Calculated properties

At the HSEsol level, a (110)-oriented film of Cs₂TlMnCl₆ (about 8 Å thick (on the ordered crystal's own axes), with F for the outermost Cl) shows an ionisation energy of 6.3 eV.
According to HSE12s, a two-dimensional structure of monoclinic InGa₅TeSe₅ in #8 (1 layer) (remark: doubtful) has an ionisation energy of 6.2 eV.
At the PBEsol level, the (11-20) surface of KMg2Cd2As3 in R-3m (6.6 Å film) shows an ionisation energy of 4.5 eV.
At the HISS level, trigonal HgAsP (112̄0) in #156 (7.0 Å film) shows an ionisation energy of 5.1 eV.
At the HSE06 level, the (001) surface of Rb2SrSnTe4 in I-42m (15.9 Å film) shows an ionisation energy of 5.7 eV.
According to rVV10, a two-dimensional structure of triclinic C₃NH₅Br in #2 (1 layer) has an ionisation energy of 6.8 eV.
According to HSE06, the (100) surface of CaTl2Br4 in C2/m (18.3 Å film) has an ionisation energy of 6.8 eV.
At the HISS+SOC level, the (11-20) surface of YAuSi in P63mc (4.3 Å film) shows an ionisation energy of 4.5 eV.
At the HSE06+D3 level, a two-dimensional structure of monoclinic RhSbSe₄ in #12 (4 layers) shows an ionisation energy of 5.9 eV.
At the HSE06 level, rhombohedral Mg₂Cd₃SSe₄ (112̄0) in #160 (4.2 Å film) shows an ionisation energy of 6.6 eV.
At the LDA level, orthorhombic CdZnS₂ (110) in #26 (3.4 Å film) shows an ionisation energy of 6.2 eV.
At the r2SCAN level, hexagonal BaCaS₂ (112̄0) in #194 (10.4 Å film) shows an ionisation energy of 4.0 eV.
At the r2SCAN level, the (010) facet of monoclinic strontium tungstate (SrWO₄) in #13 (11.6 Å film) shows an ionisation energy of 7.2 eV.
At the PBEsol level, a (010) film of SrTa2O6 (about 8 Å thick (on the ordered crystal's own axes), with Sb for the outermost Ta) shows an ionisation energy of 6.6 eV.
According to HSE06, the (112̄0) facet of rhombohedral potassium azide (KN₃) in #166 (8.3 Å film) has an ionisation energy of 5.7 eV.
According to HISS, tetragonal Sr₂TiPtO₆ (100) in #87 (8.2 Å film) has an ionisation energy of 7.0 eV.